We ran r2SCAN+rVV10 on Sr2Ag2ZrSe3S2 [C2/m] (remark: doubtful: it includes the strain energy of another functional's geometry) and found that its Sr2Ag2ZrS5–Sr2Ag2ZrSe5 mixing energy (C2/m endmembers as reference) is 7.242 meV/atom. We ran BLYP on Sr2Ag2ZrSe2S3 [C2/m] (remark: doubtful: it includes the strain energy of another functional's geometry) and found that its Sr2Ag2ZrS5–Sr2Ag2ZrSe5 mixing energy (C2/m endmembers as reference) is 14.46 meV/atom.